{"compound": "Sn4RuMg", "space_group": "I4/mcm", "system": "Ru_Mg^0 defect, supercell of 24 atoms", "method": "DFT (r2SCAN)", "mean radial displacement of the defect's first coordination shell (positive outward) [angstrom]": -0.079, "maximum atomic displacement in the host lattice [angstrom]": 0.173}
{"compound": "MnRhP4", "space_group": "P2/m", "system": "neutral P-on-Mn antisite, 24-atom cell", "method": "DFT (LDA)", "mean radial displacement of the defect's first coordination shell (positive outward) [angstrom]": 0.116, "maximum atomic displacement in the host lattice [angstrom]": 0.177}
{"compound": "zircon-type yttrium orthovanadate", "system": "Vac_V^0 defect, supercell of 36 atoms", "method": "DFT (r2SCAN)", "mean radial displacement of the defect's first coordination shell (positive outward) [angstrom]": -0.450, "maximum atomic displacement in the host lattice [angstrom]": 1.736}
{"compound": "HfTi2ZrS8", "space_group": "P2/m", "system": "neutral Hf-on-Ti antisite (site 1 of 2), 24-atom cell", "method": "PBE+D3(BJ)", "mean radial displacement of the defect's first coordination shell (positive outward) [angstrom]": 0.075, "maximum atomic displacement in the host lattice [angstrom]": 0.078}